- ScPdZn [Cmcm]: r2SCAN, quasi-harmonic to first order mean linear thermal expansion at 300 K by r2SCAN 11.9 10⁻⁶/K, mean linear thermal expansion from 300 to 1000 K by r2SCAN 12.4 10⁻⁶/K, mean Grüneisen parameter at 300 K by r2SCAN 1.69, thermal pressure coefficient at 300 K by r2SCAN 3.97 MPa/K
- Te₆Ti₃Tl [P3̄m1]: DFT-r2SCAN spin polarisation of the current, negative for the minority spin 0.00 %, lowest plasma frequency of any direction 0.52 eV, highest plasma frequency of any direction 2.99 eV, resistivity times mean free path 31.6 10⁻¹⁶ Ω m², resistivity times mean free path, along the best axis 21.5 10⁻¹⁶ Ω m², resistivity times mean free path, along the worst axis 555.2 10⁻¹⁶ Ω m²
- Ga₂STe₂ [Cc]: strained cells' stresses (r2SCAN+rVV10) longitudinal modulus, as AMSET was given it 56 GPa
- Hg3(AsO4)2 [R-3m]: DFT-r2SCAN density 8.82 g/cm³, energy above competing phases 112 meV/atom, cohesive energy 3.13 eV/atom